{"formula": "monoclinic IrCa2LiO6", "sg": "No. 14", "xc": "r²SCAN", "calculated energy gap E_g in the insulating spin channel [eV]": 1.05}
{"formula": "CrNiP2", "sg": "Pmc21", "xc": "r²SCAN", "⟨V_Bader⟩(Cr) [Å3]": 9.2, "⟨V_Bader⟩(Ni) [Å3]": 10.1, "⟨V_Bader⟩(P) [Å3]": 15.0}
{"formula": "trigonal AuCu2Sc3", "sg": "No. 164", "xc": "r²SCAN", "Im ε_inter at ħω = 3 eV": 8.0, "Im ε_inter at ħω = 5 eV": 8.8}
{"formula": "tetragonal Ga3AuCu12", "sg": "No. 123", "xc": "r²SCAN", "unscreened Drude plasma frequency ħω_p [eV]": 7.53, "smallest principal Drude plasma energy ħω_p [eV]": 7.00, "lowest plasmon energy [eV]": 12.39, "plasmonic quality factor −ε_1/ε_2 at 633 nm": 1.9, "solar absorptance of an opaque sample [%]": 20, "daylight transmittance of a 10 nm film [%]": 37}